pristine Rh(111), surface Rh atom (bonded to 9 Rh, and to Cl and W of the adsorbate; 0.1 Å above the adsorbate-free surface's top heavy atom; one of 2 alike) beside the adsorbed product of the step WCl5 → WCl4* + Cl*, surface concentration Γ = 1.01 nm⁻² by r²SCAN+rVV10 (remark: the product may have lower forms) → shortest bond length Rh-Rh 2.65 Å, longest bond length Rh-Rh 2.79 Å, bond length Rh-Cl (to the adsorbate) 2.44 Å, bond length Rh-W (to the adsorbate) 2.70 Å
amorphous InGaZnO_x (In/Ga/Zn molar ratio 1/3/6), Ga atom (neighbours O at 1.83, 1.88 and 1.94 Å; H at 1.57 Å; nearest metal Zn at 3.04 Å; 1.57 Å from the defect) at an O vacancy with one H 4.2 Å away (charge -1; as H on metal; the missing O was bonded to 1 Ga and 3 Zn; the metals nearest to the vacant site are Zn at 1.4 Å, Zn at 1.4 Å, Zn at 1.6 Å, Zn at 3.4 Å and Zn at 3.4 Å) by LAK on r²SCAN geometries (remark: such values missed their lab check; a learned potential made the glass; metals trap two of the electrons, and in HSE06 such forms are almost never as stable as charge +1) → quadrupole coupling C_Q of ⁷¹Ga 23.7 MHz, field-gradient asymmetry η 0.64
ferroelectric o-phase (Pca21) ZrO2 (001) layer between two grounded Mo (110) contacts, 8 cation planes thick, bcc Mo strained to fit the film, abrupt single-domain model, polarization counted from cubic fluorite, with 1 O removed for each outermost cation at its top interface, polarized away from the top interface by r²SCAN+rVV10 (remark: not checked against measurements) → shift of the top interface's electron barrier from the stoichiometric interface's -0.21 eV
diamond cubic Si in No. 227, gold substitutional neighboring a tellurium substitutional, charge +1, spin 1, about C3v symmetry, nucleus: Te with 3 Si at 2.57 Å and 1 Au at 2.74 Å, part of the defect, 2.74 Å from the atom with the most spin by DD-PBE0 on HSE06 geometries (remark: the ground state is unsure) → net spin on the atom (in its Voronoi cell) 0.015 electrons
HfO4Zr in No. 7, hafnium-site vacancy, μ_tot(q = 0) = 0 μB, μ_tot(q = -1) = 1 μB by HISS (remark: the same atoms are lower as another defect; a lower electronic state was found; the carrier changes its orbital on the way; one vibration describes it poorly; from an extrapolated curve; such barriers missed their lab check, and real ones can be far lower) → classical capture barrier from the configuration-coordinate curves (electron capture at charge 0) 0.04 eV
amorphous ternary oxide containing gallium and zinc in a mole ratio of 1 to 1, O atom (bonded to 2 Ga and 1 Zn; 3.97 Å from the defect) at an O vacancy holding one H (charge -1; as H on metal; the missing O was bonded to 2 Ga and 1 Zn; nearest metals Ga at 1.2 Å, Ga at 1.8 Å, Zn at 2.1 Å, Ga at 3.4 Å and Ga at 3.7 Å) by LAK on r²SCAN geometries (remark: such values missed their lab check; a learned potential made the glass; metals trap two of the electrons) → quadrupole coupling C_Q of ¹⁷O 5.34 MHz
the reaction CH3CH2OH* → CH3CH2O* + H* on Mo(110) precovered with 2.7 CH2CHCH2 per nm², 1.12 nm² cell by RPBE//rev-vdW-DF2 → reverse activation barrier from the separately adsorbed products 1.64 eV, energy of the transition state less that on the clean surface, both relative to the gas 0.38 eV
amorphous InGaZnO_x (In/Ga/Zn molar ratio 3/2/1), O atom (bonded to 3 In and 1 Zn; 2.92 Å from the defect) at interstitial H (charge +1; as a hydroxyl; nearest metals In at 2.4 Å, In at 2.6 Å, Ga at 3.0 Å, In at 3.1 Å and In at 3.3 Å) by r2SCAN meta-GGA (remark: not checked against measurements; a learned potential made the glass; without the cell's charged background, about 0.2 eV higher per unit of positive charge; with the core hole its sign may differ) → initial-state O 1s binding-energy shift (relative to its element's mean in the defect-free film) 0.29 eV, initial-state O 1s binding-energy shift (relative to the same atom without the defect) 0.04 eV
amorphous InGaZnO_x (In/Ga/Zn molar ratio 3/1/2), Zn atom (bonded to 4 O; 3.67 Å from the defect) at an O vacancy holding one H (charge -1; as H on metal; the missing O was bonded to 3 In; nearest metals In at 1.9 Å, In at 2.2 Å, In at 2.2 Å, Zn at 3.5 Å and Zn at 3.5 Å) by r2SCAN meta-GGA (remark: not checked against measurements; a learned potential made the glass; it may ionize in a larger cell; metals trap two of the electrons, and in HSE06 such forms are almost never as stable as charge +1; includes a lasting rearrangement of the glass; without the cell's charged background, about 0.2 eV higher per unit of positive charge; with the core hole its sign may differ) → initial-state Zn 1s binding-energy shift (relative to its element's mean in the defect-free film) 0.19 eV, initial-state Zn 1s binding-energy shift (relative to the same atom without the defect) 0.08 eV
gaseous NHCl2, name: dichloroamine by binary-encounter-Bethe (BEB) theory on G0W0 levels//ωB97X-D3(BJ) (remark: not checked against measurements) → electron energy at the peak of the ionization cross section 73 eV
pristine Ru(0001), surface Ru atom (bonded to 9 Ru, and to O of the adsorbate; 0.1 Å above the adsorbate-free surface's top heavy atom; one of 3 alike) beside intact adsorbed Hf(OEt)4, surface concentration Γ = 0.63 nm⁻² by r²SCAN on r²SCAN+rVV10 geometries → Bader charge of Ru (ground state) 0.16 e, Bader charge of Ru (with the core hole, counting its charge) -0.13 e, range of the initial-state Ru 3d5/2 shifts over the like atoms (highest less lowest) 0.07 eV
tetragonal SrTiO3(001) (clean, TiO2-terminated), etch step *TiF3 + HF(g) → *TiF3-F + H (on 1 O), where F is shared with Ti, Sr and Sr (HF splitting its H-F bond; once the site has reacted with 3 HF), simulation cell with a 1.21 nm² cross-section parallel to the surface by RPBE//r²SCAN+rVV10 (remark: not checked against measurements; other bonds change too; the product isn't quite the equation's) → reaction energy (from the separated reactants to the product) -1.01 eV